According to HSE06 on r2SCAN geometries, a Zn atom (neighbours O at 1.95, 2.01, 2.06, 2.09 and 2.13 Å; nearest metal Ga at 2.97 Å; 4.4 Å from the defect) at interstitial H (charge 0; as H on metal; nearest metals Zn at 1.7 Å, Ga at 2.1 Å, Zn at 2.8 Å, Ga at 3.2 Å and In at 3.4 Å) in a-InGaZnO4 (cooling rate 3 K/ps) (remark: a learned potential made the glass; the isotropic part lacks core polarization; this form is never the stable one in HSE06) has an a_iso(⁶⁷Zn) of -1.2 MHz, a ⁶⁷Zn hyperfine principal value (smallest in magnitude) of 0.1 MHz, an intermediate-magnitude principal component of the zinc-67 hyperfine interaction of -1.7 MHz and a principal ⁶⁷Zn hyperfine coupling constant of largest magnitude of -1.9 MHz.